r2SCAN+rVV10 predicts that FeCo(110)/CaHCl(001) (remark: this method failed a lab check: work of separation) has a W_sep of 0.394 J m⁻².
r2SCAN+rVV10 with HSE06 band edges predicts that a film of TaVO5(100) on TiO2(101) [P42/mnm] has a valence band lineup (film measured from the substrate) of -1.31 eV and a conduction band lineup (film measured from the substrate) of -1.19 eV.